Simulation summary

crystal; symmetry; case; method; remark; surface energy [J/m²]
LaSeS (11-1); P2_1/c; -; r²SCAN; -; 0.6
Ga2BiAs; I-42d; (102) surface; r²SCAN+rVV10; -; 0.7
Ta3Ni4 (110); I4/mmm; spin polarisation off; r²SCAN; -; 2.5
WC-type VN; P-6m2; (20-21) surface; PBEsol; -; 3.4
K2ZnTe2 (130); Ibam; -; r²SCAN+rVV10; -; 0.3
Y2Pt4AlSi3 (103); P-4m2; -; r²SCAN; -; 1.5
Ca3Au4Ga4 (114); Immm; -; r²SCAN; -; 0.9
Pb2TeO5 (100); C2/c; -; r²SCAN+rVV10; -; 0.5
LaGdO2 (10-11); R-3m; -; r²SCAN; -; 1.1
Bi11GaF36; C2; (10-1) surface; r²SCAN; -; 0.4
BeGeN2; I-42d; (102) surface; r²SCAN; -; 2.4
FeAlO4 (10-2); P2_1/c; -; r²SCAN; -; 1.8
ZrRhZn (130); Cmcm; -; r²SCAN; -; 1.6
TaV2C2; R-3m; (01-18) surface; r²SCAN; -; 2.3
Ta3Re (111); Fm-3m; -; r²SCAN; -; 3.3
Ba4LaO5 (101); I4; -; r²SCAN; -; 0.5
cubic boron arsenide (211); F-43m; -; r²SCAN+rVV10; may be polar; 2.1
ZnGeBiAs (10-14); R3m; -; r²SCAN+rVV10; -; 0.3
ordered Mg1.5Zn0.5Au (111); Cmmm; -; r²SCAN; -; 1.0
MnGe2Te4 (0001); R-3m; -; r²SCAN+rVV10; -; 0.2
LaAl11; I41/amd; (321) surface; r²SCAN; -; 0.9
FeSn15Te16 (021); Fmm2; -; r²SCAN+rVV10; -; 0.3
molybdenum dinitride (211); Fd-3m; -; r²SCAN; may be polar; 1.1
Zr6ZnIn5 (001); Cmmm; -; r²SCAN; -; 1.9
Er3GaS6 (221); Cmc2_1; -; r²SCAN; -; 0.6
CsZnInSe3; Cmcm; (150) surface; r²SCAN+rVV10; -; 0.4
rock-salt YSb; Fm-3m; (100) surface; r²SCAN+rVV10; -; 0.7
Ba4Sb2O (112); I4mm; -; r²SCAN; -; 0.6
Hf2SnN MAX phase (10-13); -; -; PBEsol; -; 1.6
ZnMnSi2O6; P21/c; (110) surface; r²SCAN; -; 0.9
CeNiZn (11-21); P-62m; -; r²SCAN; -; 1.1
Na2MgBr4 (111); Pbam; -; r²SCAN+rVV10; -; 0.3